r²SCAN run on Ta2Nb3Ge (Cmmm) finished: mean distance from Ta to its 8 nearest neighbours = 2.845 Å
LDA run on AgSr2Zn(110) (P4/mmm, no. 123), 5.4 Å thick layer finished: work function = 1.76 eV
r²SCAN run on As3PPu4 (Pm-3m, no. 221) finished: volume = 25.3 Å³ per atom
r²SCAN run on rock-salt niobium monocarbide, Si substitutional on Nb, 1 out of 16 finished: substitution energy = 3.89 eV